Crystal  System  Method  Remark  Outward kinetic energy left to the CuF once it has escaped (estimated after a recoil of 6.213 eV) [eV]
(111) surface of copper, initially bare, with 9.1 fluorine atoms added per square nanometer  recoil ejection of CuF from the surface, kick along the outward normal to the group CuF as a whole with ligands that it shared with its neighbours, which has 9 Cu-Cu, 1 Cu-F and 2 F-Cu bonds to the surface and whose Cu lies 1.33 Å below the highest atom, 0.66 nm² cell at 0 K  r2SCAN molecular dynamics  not checked against measurements; may be off, as the trajectory didn't conserve energy well  0.38